Computed values

Calculations on an O atom (bonded to 3 In and 1 Zn; 3.88 Å from the defect) at an O vacancy holding two H (charge +2; as one H on metal and a hydroxyl; the missing O was bonded to 4 In; nearest metals In at 1.9 Å, In at 2.0 Å, In at 2.4 Å, In at 2.6 Å and In at 3.3 Å) in amorphous In-Zn-O with In:Zn = 2:1 with HSE06 on r²SCAN geometries (remark: such values missed their lab check; a learned potential made the glass; includes a lasting rearrangement of the glass) yield a quadrupole coupling C_Q of ¹⁷O of 3.74 MHz.
Calculations on an O atom (bonded to 3 In; 3.07 Å from the defect) at interstitial H (charge +1; as a hydroxyl; nearest metals In at 2.6 Å, In at 2.7 Å, In at 2.7 Å, In at 2.9 Å and In at 2.9 Å) in amorphous In2O3 with r2SCAN (remark: such values missed their lab check; a learned potential made the glass) yield a quadrupole coupling C_Q of ¹⁷O of 5.52 MHz and a field-gradient asymmetry η of 0.04.
Calculations on an O atom (bonded to 2 In and 1 Ga at 1.92 to 2.18 Å) in amorphous In-Ga-O with In:Ga = 2:1 (defect-free, quenched sample 4) with LAK on r²SCAN geometries (remark: such values missed their lab check; a learned potential made the glass) yield a quadrupole coupling C_Q of ¹⁷O of 4.43 MHz.
With LAK on r²SCAN geometries, we obtain for an O atom (bonded to 1 In and 3 Zn; 3.67 Å from the defect) at an O vacancy holding two H (charge 0; as two H on metals; the missing O was bonded to 4 In; nearest metals In at 2.2 Å, In at 2.3 Å, In at 2.4 Å, In at 2.8 Å and Zn at 3.0 Å) in amorphous indium gallium zinc oxide with an atomic ratio of In:Ga:Zn = 2:1:3 (remark: such values missed their lab check; a learned potential made the glass) a quadrupole coupling C_Q of ¹⁷O of -2.62 MHz.
With LAK on r²SCAN geometries, we obtain for an O atom (bonded to 1 Ga and 3 Zn; 2.66 Å from the defect) at an O vacancy holding one H (charge -1; as H on metal; the missing O was bonded to 1 Ga and 3 Zn; nearest metals Ga at 1.6 Å, Zn at 1.7 Å, Zn at 2.1 Å, Zn at 2.2 Å and Zn at 3.0 Å) in amorphous Ga-Zn-O with Ga:Zn = 1:5 (remark: such values missed their lab check; a learned potential made the glass; it may ionize in a larger cell; metals trap two of the electrons, and in HSE06 such forms are almost never as stable as charge +1; the sign means little, as η is near 1) a quadrupole coupling C_Q of ¹⁷O of 2.87 MHz.
Calculations on an O atom (neighbours Ga at 1.90 Å (which has 4 O), Zn at 1.99 Å (5 O), Ga at 2.00 Å (3 O); 2.53 Å from the defect) at an O vacancy (charge 0; the missing O was bonded to 3 Ga; nearest metals Ga at 2.2 Å, Ga at 2.3 Å, Ga at 2.3 Å, Zn at 2.8 Å and Ga at 3.1 Å) in amorphous In-Ga-Zn oxide (In:Ga:Zn = 1:4:1) with LAK on r²SCAN geometries (remark: such values missed their lab check; a learned potential made the glass; includes a lasting rearrangement of the glass) yield a quadrupole coupling C_Q of ¹⁷O of -5.71 MHz and a field-gradient asymmetry η of 0.65.
With LAK on r²SCAN geometries, we obtain for an O atom (bonded to 4 In; 2.41 Å from the defect) at an O vacancy with one H 3.4 Å away (charge -1; as H on metal; the missing O was bonded to 2 In, 1 Ga and 1 Zn; the metals nearest to the vacant site are In at 1.9 Å, In at 1.9 Å, In at 2.5 Å, Zn at 2.5 Å and Ga at 3.3 Å) in amorphous indium gallium zinc oxide with an atomic ratio of In:Ga:Zn = 3:1:1 (remark: such values missed their lab check; a learned potential made the glass; metals trap two of the electrons, and in HSE06 such forms are almost never as stable as charge +1) a quadrupole coupling C_Q of ¹⁷O of 1.43 MHz.
With LAK on r²SCAN geometries, we obtain for an O atom (bonded to 3 Ga; 3.02 Å from the defect) at interstitial H (charge -1; as H on metal; nearest metals Ga at 1.6 Å, Ga at 2.6 Å, Ga at 2.7 Å, Ga at 2.8 Å and Zn at 2.9 Å) in amorphous Ga-Zn oxide (Ga:Zn = 5:1) (remark: such values missed their lab check; a learned potential made the glass; usually not the lowest form at this charge) a quadrupole coupling C_Q of ¹⁷O of 5.17 MHz.
With r2SCAN, we obtain for an O atom (bonded to 3 Ga; 3.93 Å from the defect) at interstitial H (charge -1; as a hydroxyl; nearest metals Ga at 2.6 Å, In at 2.7 Å, Ga at 2.8 Å, Ga at 2.9 Å and Ga at 3.2 Å) in amorphous In-Ga oxide (In:Ga = 1:5) (remark: such values missed their lab check; a learned potential made the glass; metals trap two of the electrons, and in HSE06 such forms are almost never as stable as charge +1; includes a lasting rearrangement of the glass) a quadrupole coupling C_Q of ¹⁷O of 5.65 MHz and a field-gradient asymmetry η of 0.38.
With LAK on r²SCAN geometries, we obtain for an O atom (neighbours Ga at 1.82 Å (which has 5 O), Ga at 1.92 Å (5 O), Ga at 1.98 Å (5 O); 2.2 Å from the defect) at an O vacancy (charge 0; the missing O was bonded to 3 Ga; nearest metals Ga at 1.4 Å, Ga at 1.5 Å, Ga at 2.8 Å, Ga at 3.2 Å and Ga at 3.3 Å) in amorphous Ga2O3 (remark: such values missed their lab check; a learned potential made the glass; the sign means little, as η is near 1) a quadrupole coupling C_Q of ¹⁷O of 2.34 MHz and a field-gradient asymmetry η of 0.97.
With HSE06 on r²SCAN geometries, we obtain for an O atom (bonded to 3 Ga; 3.93 Å from the defect) at an O vacancy (charge 0; the missing O was bonded to 1 In and 2 Ga; nearest metals Ga at 1.5 Å, In at 1.9 Å, Ga at 2.4 Å, In at 3.2 Å and Ga at 3.6 Å) in amorphous In-Ga-O with In:Ga = 1:2 (remark: such values missed their lab check; a learned potential made the glass) a quadrupole coupling C_Q of ¹⁷O of 5.79 MHz.
With LAK on r²SCAN geometries, we obtain for an O atom (bonded to 2 In, 1 Ga and 1 Zn at 1.98 to 2.24 Å) in amorphous In-Ga-Zn oxide (In:Ga:Zn = 1:3:2) (defect-free, quenched sample 6) (remark: such values missed their lab check; a learned potential made the glass) a quadrupole coupling C_Q of ¹⁷O of 2.94 MHz.
With r2SCAN, we obtain for an O atom (bonded to 1 In and 3 Zn; 3.39 Å from the defect) at an O vacancy holding one H (charge +1; as H on metal; the missing O was bonded to 1 Ga and 3 Zn; nearest metals Ga at 1.7 Å, Zn at 2.0 Å, Zn at 2.1 Å, Zn at 2.6 Å and Zn at 3.4 Å) in amorphous indium gallium zinc oxide with an atomic ratio of In:Ga:Zn = 1:3:6 (remark: such values missed their lab check; a learned potential made the glass) a quadrupole coupling C_Q of ¹⁷O of 0.92 MHz and a field-gradient asymmetry η of 0.85.
With r2SCAN, we obtain for an O atom (bonded to 2 In and 1 Ga; 2.94 Å from the defect) at interstitial H (charge -1; as a hydroxyl; nearest metals Ga at 2.1 Å, Ga at 2.3 Å, In at 2.4 Å, Zn at 2.7 Å and Zn at 3.2 Å) in amorphous indium gallium zinc oxide with an atomic ratio of In:Ga:Zn = 2:3:1 (remark: such values missed their lab check; a learned potential made the glass; the structure isn't a minimum in HSE06; metals trap two of the electrons, and in HSE06 such forms are almost never as stable as charge +1) a quadrupole coupling C_Q of ¹⁷O of 4.53 MHz and a field-gradient asymmetry η of 0.34.
With HSE06 on r²SCAN geometries, we obtain for an O atom (bonded to 3 Ga and 1 Zn; to 2 Ga and 1 Zn without the defect; 2.47 Å from the defect) at an O vacancy holding one H (charge -1; as H on metal; the missing O was bonded to 2 Ga and 1 Zn; nearest metals Zn at 1.7 Å, Ga at 1.9 Å, Zn at 2.5 Å, Zn at 3.0 Å and Ga at 3.1 Å) in amorphous Ga-Zn-O with Ga:Zn = 1:1 (remark: such values missed their lab check; a learned potential made the glass; metals trap two of the electrons; includes a lasting rearrangement of the glass; the sign means little, as η is near 1) a quadrupole coupling C_Q of ¹⁷O of -3.76 MHz.
With r2SCAN, we obtain for an O atom (bonded to 2 Ga and 1 Zn; 3.10 Å from the defect) (the lower in coupling of 2 such) at interstitial H (charge +1; as a hydroxyl; nearest metals Zn at 2.4 Å, Ga at 2.4 Å, Ga at 2.6 Å, Zn at 2.6 Å and Ga at 2.8 Å) in amorphous Ga-Zn-O with Ga:Zn = 2:1 (remark: such values missed their lab check; a learned potential made the glass; includes a lasting rearrangement of the glass) a quadrupole coupling C_Q of ¹⁷O of -5.72 MHz and a field-gradient asymmetry η of 0.81.
With HSE06 on r²SCAN geometries, we obtain for an O atom (bonded to 2 In, 1 Ga and 1 Zn; 3.30 Å from the defect) at an O vacancy holding two H (charge 0; as two H on metals; the missing O was bonded to 1 In, 2 Ga and 1 Zn; nearest metals Ga at 1.7 Å, Zn at 1.8 Å, In at 2.2 Å, Ga at 3.1 Å and In at 3.7 Å) in amorphous In-Ga-Zn oxide (In:Ga:Zn = 2:1:1) (remark: such values missed their lab check; a learned potential made the glass) a quadrupole coupling C_Q of ¹⁷O of 2.34 MHz.
Calculations on an O atom (bonded to 2 In and 1 Ga; 3.35 Å from the defect) at an O vacancy holding one H (charge +1; as H on metal; the missing O was bonded to 1 In and 2 Ga; nearest metals Ga at 1.7 Å, Ga at 2.1 Å, In at 2.5 Å, Ga at 3.0 Å and Zn at 3.6 Å) in amorphous indium gallium zinc oxide with an atomic ratio of In:Ga:Zn = 3:2:1 with r2SCAN (remark: such values missed their lab check; a learned potential made the glass) yield a quadrupole coupling C_Q of ¹⁷O of 5.73 MHz and a field-gradient asymmetry η of 0.19.
With HSE06 on r²SCAN geometries, we obtain for an O atom (bonded to 4 Zn; 3.07 Å from the defect) at an O vacancy holding one H (charge +1; as H on metal; the missing O was bonded to 1 In and 3 Zn; nearest metals In at 2.0 Å, Zn at 2.1 Å, Zn at 2.3 Å, Zn at 3.1 Å and Zn at 3.2 Å) in amorphous In-Zn-O with In:Zn = 1:5 (remark: such values missed their lab check; a learned potential made the glass) a quadrupole coupling C_Q of ¹⁷O of 1.89 MHz.
With LAK on r²SCAN geometries, we obtain for an O atom (bonded to 3 In and 1 Ga; 3.73 Å from the defect) at interstitial H (charge -1; as a hydroxyl; nearest metals Ga at 2.4 Å, Ga at 2.6 Å, Ga at 2.6 Å, In at 2.7 Å and In at 3.4 Å) in amorphous In-Ga-O with In:Ga = 1:1 (remark: such values missed their lab check; a learned potential made the glass; metals trap two of the electrons, and in HSE06 such forms are almost never as stable as charge +1) a quadrupole coupling C_Q of ¹⁷O of -1.96 MHz.
With HSE06 on r²SCAN geometries, we obtain for an O atom (bonded to 1 Ga and 3 Zn; 3.88 Å from the defect) at interstitial H (charge -1; as H on metal; nearest metals Zn at 1.6 Å, Zn at 1.9 Å, In at 2.0 Å, Zn at 2.2 Å and In at 3.4 Å) in amorphous indium gallium zinc oxide with an atomic ratio of In:Ga:Zn = 5:1:6 (remark: such values missed their lab check; a learned potential made the glass; usually not the lowest form at this charge) a quadrupole coupling C_Q of ¹⁷O of -4.04 MHz.
With HSE06 on r²SCAN geometries, we obtain for an O atom (bonded to 3 In; 3.97 Å from the defect) at an O vacancy with one H 2.5 Å away (charge -1; as H on metal; the missing O was bonded to 1 In and 2 Zn; the metals nearest to the vacant site are Zn at 1.2 Å, In at 1.9 Å, Zn at 2.8 Å, Ga at 3.1 Å and Ga at 3.4 Å) in low-density non-crystalline InGaZnO$_4$ (mass density 5.24 g/cm³) (remark: such values missed their lab check; a learned potential made the glass; metals trap two of the electrons, and in HSE06 such forms are almost never as stable as charge +1) a quadrupole coupling C_Q of ¹⁷O of 4.56 MHz.
Calculations on an O atom (bonded to 2 In and 2 Zn; 3.24 Å from the defect) at an O vacancy (charge 0; the missing O was bonded to 1 In and 2 Zn; nearest metals Zn at 1.6 Å, Zn at 1.6 Å, In at 2.1 Å, Zn at 2.8 Å and In at 3.0 Å) in amorphous In-Ga-Zn oxide (In:Ga:Zn = 1:1:2) with r2SCAN (remark: such values missed their lab check; a learned potential made the glass) yield a quadrupole coupling C_Q of ¹⁷O of -2.17 MHz and a field-gradient asymmetry η of 0.61.
With LAK on r²SCAN geometries, we obtain for an O atom (neighbours Ga at 1.85 Å (which has 4 O), Ga at 1.85 Å (4 O), In at 2.31 Å (5 O); 2.44 Å from the defect) at an O vacancy (charge 0; the missing O was bonded to 2 In and 2 Ga; nearest metals In at 1.9 Å, Ga at 2.1 Å, Ga at 2.2 Å, In at 2.4 Å and Zn at 2.9 Å) in amorphous indium gallium zinc oxide with an atomic ratio of In:Ga:Zn = 2:1:2 (remark: such values missed their lab check; a learned potential made the glass; it may ionize in a larger cell) a quadrupole coupling C_Q of ¹⁷O of 4.89 MHz and a field-gradient asymmetry η of 0.52.